DFT results

crystal & space group & case & method & result \\
\hline
Ga$_2$Ni$_4$ZrHf$_3$Sb$_2$ & No. 5 & -2.4% axial strain in the [001] direction & DFT-PBEsol & atomic volume 17 Å³/atom \\
CsCd4Bi3 & P4/mmm & - & r²SCAN-L & density of states N(E) averaged over approximately E$_F$ ± 0.2 eV 0.134 states/eV per atom \\